[PBEsol on HSE06 geometries] C (space group Fd-3m), pair made of a substitutional Mg dopant and a substitutional O dopant, charge -1, spin 1/2, about Cs symmetry, nucleus: C with 4 C at 1.48 to 1.55 Å, 1.48 Å from the atom with the most spin, mean of 2 alike: carbon-13 contact hyperfine coupling = -19.1 MHz, b(¹³C) (where A∥ = a + 2b) = 1.47 MHz, Voronoi atomic spin population ρ = 0.007 electrons
[PBEsol on HSE06 geometries] 4H-SiC (space group P63mc), Al on Si's site next to Sc on Si's site, 4H polytype, charge -1, spin 1/2, on the hexagonal site of Si and the quasi-cubic site of Si, about Cs symmetry, nucleus: C with 3 Si at 1.85 Å and 1 Al at 1.95 Å, 3.08 Å from the atom with the most spin, mean of 2 alike: carbon-13 contact hyperfine coupling = 3.87 MHz, b(¹³C) (where A∥ = a + 2b) = 3.50 MHz, Voronoi atomic spin population ρ = 0.032 electrons